First-principles data

Formula, Symmetry, Theory, Remark, Result
CoPt3Ge4, #6, DFT (PBEsol), -, calculated Eg 0.00 eV
ordered CuSe0.5Te0.5, #187, DFT-LDA, without LO-TO splitting, top zone-centre optical mode 198 cm-1